Computed values

Calculations on Hf₂NiAg₃ (P4mm) with AM05 yield a density of states within about 0.2 eV of the Fermi level of 0.472 states/eV per atom and a largest spin moment on one atom of 0.007 μB.
Calculations on Mg4MnSTe4 (I-4) with DFT-r2SCAN yield a computed band gap of 2.26 eV.
With r²SCAN+D3(BJ), we obtain for Hf₃ZrTiSe₁₀ (Cm) a volume of 24.7 Å³ per atom.
With DFT-r2SCAN, we obtain for neutral V(Mo) in ScMo₂Al₄ (I4/mmm) (28-atom cell) a density of states within about 0.4 eV of the Fermi level of 0.433 states/eV per atom.